Computed values

Calculations on alpha-Zn2V2O7 (C2/c) (-1% uniaxial strain along [001]) with GGA-PBEsol (remark: without LO-TO splitting) yield a highest phonon wavenumber at q = 0 (without LO–TO splitting) of 965 cm⁻¹.

Calculations on Se6Sn2Zr (P-3m1, no. 164) with HSE06+D3(BJ) yield an incompressibility of 41 GPa.